First-principles data

oxygen-assisted abstraction Mo(CO)6* + O* → Mo(CO)5* + CO2* on Mo(110) precovered with 9.1 O per nm², lateral cell area: 1.75 nm² | RPBE//rev-vdW-DF2 (remark: the barrier may be too high, as the path starts above the reactants' lowest state; the saddle has no imaginary mode on a rigid slab) | ETS − EIS, with the reactants adsorbed separately as the initial state: 2.69 eV
the reaction Ru(C6H6)* + O* → Ru* + cyclo[CH(O)CHCHCHCHCH]* on Ru(10-11) | RPBE//rev-vdW-DF2 (remark: the saddle is only one stage's, and another may be higher; DFT didn't follow the whole path) | ETS − EIS, with the reactants adsorbed separately as the initial state: 2.07 eV
step NH* + O* → OH* + N* on the (111) facet of Rh | r²SCAN+rVV10//rev-vdW-DF2 (remark: the same calculation in rev-vdW-DF2 missed its lab check; the slab's lower magnetic state isn't used) | ETS − EIS, with the reactants adsorbed separately as the initial state: 1.63 eV
oxygen-assisted abstraction NH3* + O* → NH2* + OH* on Ir(111) precovered with 7.8 O per nm², lateral cell area: 1.03 nm² | optB88-vdW//rev-vdW-DF2 (remark: the same calculation in rev-vdW-DF2 missed its lab check on clean surfaces' barriers; the top lies below the separated reactants or products) | ETS − EIS, with the reactants adsorbed separately as the initial state: 0.71 eV | reverse barrier height, Eb,rev, from products at infinite separation on the surface: -0.05 eV | transition-state destabilisation relative to the clean surface, both energies referenced to the gas (positive = less stable): 0.82 eV
surface reaction CCHCH2O(ads) + O(ads) → CCHCHO(ads) + OH(ads) on Co(0001) | RPBE//rev-vdW-DF2 | ETS − EIS, with the reactants adsorbed separately as the initial state: 1.16 eV